Simulation summary

InGaZnO4 (space group P2/m), Al on Zn's site next to a vacancy of In, with its cations ordered, on the In site with 6 O neighbours at a mean 2.19 Å, net spin 2 μB at charge 0 and 1 μB at charge -1
functional: HSE06 + one-dimensional multiphonon theory
remark: one charge is never the lowest (negative U); the same atoms are lower as another defect; the spin is unsure; the carrier changes its orbital on the way; from an extrapolated curve; such values missed their lab check badly, and real capture can be far faster
σn(T = 300 K) for direct multiphonon capture of an electron at a defect of charge 0: 1.3e-17 cm²
σn(T = 150 K) for direct multiphonon capture of an electron at a defect of charge 0: 2.9e-18 cm²
σn(T = 450 K) for direct multiphonon capture of an electron at a defect of charge 0: 3.1e-17 cm²
electron capture coefficient Cn at 300 K by direct multiphonon capture, initial charge state 0: 2.9e-10 cm³/s
thermal activation energy of σn near 300 K, electron capture at q = 0: 0.06 eV